r2SCAN, against HSE06's band edges predicts that an interstitial hydrogen atom in monoclinic Al4Ga3SbAs6 (space group C2) has a donor energy level below the bottom of the conduction band of 1.15 eV, an energy separation between the deepest defect level and the nearest band edge of 0.53 eV, an acceptor charge transition level referenced to the VBM of 0.53 eV and a H⁺ interstitial formation energy at the valence band edge of 1.43 eV.
r2SCAN meta-GGA gives orthorhombic TiLaN2 (space group Pmmn) an enthalpy of formation of -1.72 eV/atom.
r2SCAN meta-GGA predicts that trigonal Hg4Zr4Sc3B12 (space group P-3m1) has a net spin moment of 0.00 μ_B/atom.
derived from HSE06, and from the study of a defect (r2SCAN, against HSE06's band edges, with one trapped carrier's self-interaction removed) predicts that germanium incorporated on the arsenic sublattice in triclinic AlKAs2S5 (space group P1) has a depth of the dopant acceptor level from the nearest band edge of 1.24 eV.
HSE06 hybrid DFT predicts that rhombohedral ZrMgSr3O6 (space group R-3c) has a theoretical lowest direct bandgap of 5.73 eV.
r2SCAN meta-GGA gives orthorhombic MgCaPO3N (space group Pnma) an enthalpy of formation of -2.51 eV/atom.
r2SCAN meta-GGA gives the orthorhombic Ga2Ta(0 1 0) surface (space group Cmcm) a γ_surf of 1.62 J/m2.
r2SCAN meta-GGA gives Nb3Sb (space group Pm-3n) an enthalpy of formation of -0.36 eV/atom.
r2SCAN+U predicts that the (0001) surface of ZnMnTeO6 (space group P312) (on: anion) has a H adsorption energy at an anion site of -1.09 eV.
HSE06 hybrid DFT gives orthorhombic Y2Ba3O6 (space group Cmce) a theoretical bandgap of 4.03 eV.
HSE06 hybrid DFT predicts that tetragonal Al2SiSe (space group P-4m2) has a theoretical bandgap of 1.08 eV.
r2SCAN+rVV10 predicts that orthorhombic Ti7Sr2Ba4Rb2O20Cl2 (space group Fmm2) has a cell volume per atom of 13.9 Å³/atom.
r2SCAN+rVV10 predicts that Rb5Hf24Cl29 (space group C2/m) has a calculated density of 6.67 g/cm3, a formation energy ΔE_cp relative to the most competing phases of 43 meV atom⁻¹, a cohesive energy per atom of 5.11 eV/atom and a D(E_F) of 0.15 per eV per atom.
HSE06 hybrid DFT gives monoclinic Y2LiAsO6 (space group P2_1/c) a theoretical lowest direct bandgap of 6.58 eV and a theoretical E_g (with SOC) of 6.39 eV.
RPBE predicts that the (211) surface of MnPd4In (space group P2/m) (remark: on (211), C next to Pd, O to In, Mn and Pd) has a RPBE energy of CO2 fragments coadsorbed on neighboring sites of 0.10 eV.
r2SCAN meta-GGA gives triclinic Ba2Sr3O9 (space group P1) a bulk modulus K of 74 GPa.
r2SCAN meta-GGA predicts that a neutral sulfur vacancy in triclinic Mo3Na2S4 (space group P-1) has a vacancy-induced Δμ_tot of 0.00 μB.
HSE06 hybrid DFT gives monoclinic Rh2Ge3O9 (space group C2/c) a theoretical bandgap of 2.95 eV.
DD-RSH-CAM with spin-orbit coupling predicts that Cs2SrTaO3F3 (space group R3m) has a theoretical DD-RSH-CAM direct–fundamental gap difference E_g,dir − E_g of 0.00 eV.
r2SCAN meta-GGA predicts that the trigonal InPd8B(11-20) surface (space group P-31m) has a γ_surf of 1.61 J/m2.
r2SCAN meta-GGA predicts that Ba3C11O2 (space group C2/m) has an enthalpy of formation of -0.75 eV/atom.
r2SCAN+rVV10 predicts that rhombohedral TiIn4Se4S4 (space group R3m) has a calculated density of 5.15 g/cm3, a formation energy ΔE_cp relative to the most competing phases of 48 meV atom⁻¹ and a cohesive energy per atom of 3.82 eV/atom.
r2SCAN+U+rVV10 predicts that monoclinic CoNi2NaO6 (space group P2/m) has a cell volume per atom of 10.9 Å³/atom.
r2SCAN meta-GGA predicts that the (0001) surface of BiAlTeO6 (space group P-31c) (remark: may be polar) has a γ_surf of 2.38 J/m2.
r2SCAN+D4 predicts that the trigonal SbSeCl(0001) surface (space group P321) has a γ_surf of 0.07 J/m2.
r2SCAN meta-GGA gives BeGeAs2 (space group I-42d) a cell volume per atom of 19.8 Å³/atom.
r2SCAN meta-GGA predicts that tetragonal Cu6Ni8Co (space group I4/m) has an enthalpy of formation of 0.05 eV/atom.
r2SCAN meta-GGA predicts that trigonal Ti4Mg3N4 (space group P-3m1) has an enthalpy of formation of -1.31 eV/atom.
r2SCAN meta-GGA predicts that ZnBeSiO4 (space group R-3) has an enthalpy of formation of -2.61 eV/atom.
r2SCAN meta-GGA predicts that monoclinic Ga3NiCu4Te8 (space group P2) has an enthalpy of formation of -0.17 eV/atom.
r2SCAN meta-GGA predicts that the trigonal NaSr2SO9SeH(10-12) surface (space group P3_121) has a γ_surf of 0.53 J/m2.
r2SCAN meta-GGA predicts that rhombohedral NbNaN2 (space group R32) has a calculated density of 3.21 g/cm3, a formation energy ΔE_cp relative to the most competing phases of 77 meV atom⁻¹ and a cohesive energy per atom of 5.19 eV/atom.